First-principles data

Formula & Symmetry & System & Method & Result \\
\hline
ZrTi₂GeO₈(010) & Cmm2 & 9.9-Å-thick slab & DFT (LDA) & electron affinity (EA) 6.34 eV \\
Mg₂RhBiO₆ & R3 & point defect Pt_Rh, substituted fraction x = 1/4 & DFT-PBEsol & ΔE_sub 0.70 eV \\
Cu₈Al & I4/mmm & - & PET-OMat-S (machine-learned potential) & incompressibility 137 GPa \\
ZrNbAlC(101̄0) & P3̄m1 & 8.3-Å-thick slab & MVS & work function φ 3.98 eV \\